{"compound": "Rh7Ni2", "space_group": "P-31m, #162", "method": "r2SCAN meta-GGA", "density ρ [g/cm³]": 11.70, "average nearest-neighbour interatomic distance [angstrom]": 2.622, "lattice constant a [angstrom]": 4.600, "c lattice constant [angstrom]": 6.485, "average of the 12 shortest interatomic distances from the Rh site [angstrom]": 2.657}
{"compound": "Sc2GeSe4", "space_group": "C2/m", "method": "MACE-MPA-0 (machine-learned potential)", "Voigt–Reuss–Hill shear modulus [GPa]": 26.67, "polycrystalline Young's modulus (Hill) [GPa]": 67.39, "Poisson's ratio from the Hill-averaged bulk and shear moduli": 0.263, "polycrystalline longitudinal elastic wave velocity vl [km/s]": 4.246, "S-wave velocity of the polycrystalline material [km/s]": 2.407, "Debye temperature from elastic wave velocities [K]": 273.8}
{"compound": "CdZrN2", "space_group": "I41/amd", "method": "HSE06 hybrid DFT", "remark": "doubtful: it includes the strain energy of another functional's geometry", "E_f [eV atom⁻¹]": -0.78}
{"compound": "SiSb4Te7", "space_group": "P-3m1, #164", "method": "HSE06 hybrid DFT", "theoretical smallest direct gap [eV]": 0.549}
{"compound": "InGaTeS5", "space_group": "P1, #1", "method": "DSH", "theoretical electronic band gap [eV]": 2.97}
{"compound": "HfFe2Ge", "space_group": "Fm-3m", "method": "DFT (PBEsol)", "mean atomic volume [Å3/atom]": 12.8}
{"compound": "Pb4H6Cl10Si4", "space_group": "P-1, #2", "system": "under 1.5 GPa pressure", "method": "rVV10", "theoretical electronic band gap [eV]": 1.54}
{"compound": "BiCrBr6", "space_group": "C2", "method": "rVV10", "lowest zone-center optical phonon frequency (negative if imaginary) [cm⁻¹]": 22.74}